First-principles data

Q: What does r2SCAN+rVV10 give for a-Hf–Ta–La–O (24.4 at.% Hf, 6.5 at.% Ta, 1.6 at.% La and 67.5 at.% O) (remark: a learned potential made the glass)?
A: The ρ is 9.002 g/cm3, the Young's modulus of elasticity is 135 GPa, the average cation coordination number is 6.41, the average bond distance is 2.111 Å and the formation energy per atom (E$_{form}$) is -3.58 eV per atom.

Q: What does r2SCAN+rVV10 give for amorphous Si19Te50S31 (remark: a learned potential made the glass)?
A: The ρ is 3.994 g/cm3, the Young's modulus of elasticity is 16.8 GPa, the average coordination number is 2.43, the average bond distance is 2.432 Å and the formation energy per atom (E$_{form}$) is -0.238 eV per atom.

Q: What does DFT-r2SCAN give for amorphous Fe82B13Co5 (remark: a learned potential made the glass)?
A: The ρ is 7.511 g/cm3, the average coordination number is 12.4, the average bond distance is 2.513 Å and the formation energy per atom (E$_{form}$) is 0.0684 eV per atom.

Q: What does a learned potential give for a-GeSiAsS (atomic ratio Ge:Si:As:S = 15:20:25:40)?
A: The ρ is 2.862 g/cm3, the atomic number density is 35.86 atoms/nm³ and the average coordination number is 2.945.